Simulation summary

When the (0001) surface of WNiP8 (P-31c) (no spin) is calculated with DFT-r2SCAN, the surface energy σ is 1.03 J/m2.